Simulation summary

We ran DFT-HSE06 on the Ir$_\text{i}$ defect in Si (elemental silicon) (charge 0, spin 1/2, about Cs symmetry, nucleus: Ir with 6 Si at 2.33 to 2.44 Å, part of the defect, 2.33 Å from the atom with the most spin) (remark: transition-metal guests' couplings missed their lab check; much of the isotropic part may be the PAW potential's error; the PAW potential made test molecules' isotropic parts too large; the orbital term is left out, and may be large; the isotropic part lacks core polarization; in a test radical the isotropic part was over 25% off the all-electron value) and found that its isotropic ¹⁹³Ir hyperfine coupling a is -46.1 MHz.
We ran DFT-r2SCAN on Sb on B's site in Al7BN8 (Cm) (an ordered alloy) and found that its distance from the Sb atom to its nearest neighbour, N (charge +2) is 1.99 Å, its displacement of the Sb atom from the lattice site (charge +2) is 0.09 Å, its distance from the Sb atom to its nearest neighbour, N (charge +1) is 2.07 Å, its displacement of the Sb atom from the lattice site (charge +1) is 0.13 Å, its distance from the Sb atom to its nearest neighbour, N (charge 0) is 2.09 Å and its displacement of the Sb atom from the lattice site (charge 0) is 0.16 Å.
We ran PBE0-D3(BJ)//ωB97X-D3(BJ) on the gas-phase electron-impact dissociative ionization FeF$_2$(CO) + e⁻ → CO⁺ + FeF$_2$ + 2e⁻ (remark: not checked against measurements) and found that its thermochemical threshold energy at 0 K is 14.44 eV.
When the gas-phase dissociative ionization e⁻ + SiH(vinyl) → Si(vinyl)⁺ + H + 2 e⁻ is calculated with r2SCAN-D4//ωB97X-D3(BJ) (remark: not checked against measurements), the thermochemical threshold energy at 0 K is 9.97 eV.
When the aqueous cleavage of the Ge-Ge bond of GeH2(GeH3)-GeH3 (a cluster model of germanium) by H3PO4 (3 further explicit waters, etchant at 1 mol/L, an alternative to the lowest path found, direct path with no adduct) is calculated with ωB97M-V/SMD//B3LYP-D4 (remark: this method missed its lab check; ωB97M-V's barriers for Ge and SiGe are far above those from measured etch rates), the Gibbs energy barrier at 25 °C (largest rise from the reactants or any minimum reached first) is 169.6 kJ/mol.
When an antiparallel bilayer of SnS2 on GaSe sliding from AbbA BaC to AbbA CbA stacking (stacking written from the bottom layer up, anion sites capitalized, lattice mismatch fully accommodated by strain) is calculated with DFT (LDA) (remark: not checked against measurements), the peak interlayer shear stress (out of AbbA CbA stacking) is 414 MPa.
When the H$_\text{i}$ defect in β-trisilicon tetranitride (spin-polarized, total moment 1 μB at charge state 0 and 0 μB at charge state -1, not the lowest-energy structure but a metastable one at charge state -1) is calculated with DFT-HSE06 (remark: one charge is never the lowest (negative U); such values missed their lab check), the relaxation energy (charge 0, from the geometry of charge -1) is 2.06 eV and the relaxation energy (charge -1, from the geometry of charge 0) is 1.61 eV.
When the Σ3 (111)[1-10] symmetric tilt grain boundary in fcc Rh (loaded normal to the GB at 0 K, lateral dimensions fixed, 12-site bicrystal, minimum width 2.7 Å, GB spacing 13 Å, 450 eV cutoff, strain relative to the clean bicrystal length, tension positive) is calculated with DFT-r2SCAN, the normal stress (at 0% strain) is 0.1 GPa, the normal stress (at 3% strain) is 14.0 GPa, the normal stress (at 6% strain) is 24.2 GPa, the normal stress (at 9% strain) is 31.4 GPa, the normal stress (at 12% strain) is 36.2 GPa and the normal stress (at 13.5% strain) is 37.8 GPa.